First-principles data

## ZrGeSb [P4/nmm, tetragonal]
r²SCAN results
magnetic moment per atom: 0.00 μB/atom

## Sm<sub>2</sub>Pd<sub>2</sub>In [P4/mbm, tetragonal]
r²SCAN results
bulk modulus K: 88 GPa

## CoIn<sub>24</sub>Si<sub>23</sub>O<sub>72</sub> [P312, trigonal]
r²SCAN results
remark: the magnetic order is undecided
maximum atomic magnetic moment μ<sub>max</sub>: 0.77 Bohr magnetons
magnetic polarization J: 0.01 T

## Ag<sub>2</sub>CdSnSeS<sub>3</sub> [Cm, monoclinic]
r²SCAN results
calculated density: 5.09 g/cm^3
energy relative to the most stable decomposition products: 7 meV/atom
cohesive energy of the solid: 3.11 eV per atom

## YW<sub>15</sub>Rh<sub>48</sub> [Fmm2, orthorhombic]
r²SCAN results
calculated density: 14.27 g/cm^3
energy relative to the most stable decomposition products: 3 meV/atom
cohesive energy of the solid: 6.31 eV per atom
total DOS at the Fermi energy: 0.72 per eV per atom

## Sc<sub>2</sub>AlC MAX phase, treated as non-magnetic
r²SCAN results
atomic volume: 17.6 Å3/atom

## ScNiSi3 [Cmmm]
r²SCAN results
formation energy: -0.64 eV per atom

## OsAl<sub>6</sub> [Cmcm, orthorhombic]
r²SCAN results
formation energy: -0.30 eV per atom

## Zr<sub>4</sub>RuPd (110) [I422, tetragonal]
r²SCAN results
vacuum work function: 3.10 eV

## GeSi<sub>2</sub>O<sub>6</sub> [C2/c, monoclinic]
r²SCAN results
magnetic moment per atom: 0.00 μB/atom

## HgSnAs<sub>2</sub> (110) [I-42d, tetragonal]
r²SCAN results
molecular CH<sub>4</sub> adsorption energy (DFT, r2SCAN): -0.09 eV

## Cd3Ga2Te6 [C2]
DD-RSH-CAM with spin-orbit coupling results
computed bandgap energy: 1.55 eV

## Zn<sub>3</sub>TeS<sub>2</sub> (116) [I-4m2, tetragonal]
r2SCAN+rVV10 results
specific surface energy: 0.49 J m-2

## Ba<sub>2</sub>GeTe<sub>2</sub>Se<sub>2</sub> (011) [P2<sub>1</sub>/m, monoclinic]
r²SCAN results
remark: on (011), next to Te
final-state energy for CH<sub>4</sub> dissociation onto adjacent sites (r2SCAN): 1.90 eV

## Sc<sub>3</sub>NiSi<sub>3</sub> (001) [C2/m, monoclinic], treated as non-magnetic
r2SCAN+rVV10 results
specific surface energy: 1.72 J m-2

## Ho<sub>2</sub>SnTe (001) [I4<sub>1</sub>/amd, tetragonal]
the study of adsorption in HSE06 (starting from r2SCAN's structures) results
HSE06 ΔE<sub>ads</sub>(H): 0.22 eV